Simulation summary

We ran vdW-DF-cx on Li2ZnBr2Cl2 [Cmm2] and found that its Li2ZnBr4–Li2ZnCl4 mixing energy (P-42m endmembers as reference) is -0.260 meV per atom.